Calculated properties

- ordered Sn$_{0.5}$Ge$_{0.5}$ (P6$_{3}$mc, #186), (10$\bar{1}$0) surface plane, 3.7-Å-thick slab passivated with hydrogen: GGA-PBEsol calculated VBM–CBM gap 1.29 eV
- CaLaTi2O6 (R32), neutral Ca-on-La antisite, 40-atom cell: PBEsol+U electronic DOS in a window of about ±0.4 eV centered on the Fermi energy 0.263 states/eV per atom
- MgScRhIn$_{3}$ (Pmma, #51), Hf-for-Sc substitution, substituted fraction x = 1/4: r²SCAN lattice parameter a 8.782 Å, lattice parameter b 3.751 Å, lattice constant c 7.442 Å, mean distance between the dopant and its 11 nearest neighbours 3.196 Å, relative change in mean atomic volume -0.697 %
- wolframite-type MgWO4 (P2/c), Cu substituting for Mg, 1 in 4: r2SCAN+D3(BJ)-ATM total spin magnetic moment of the cell 1 Bohr magnetons, maximum atom-resolved spin moment 0.723 Bohr magnetons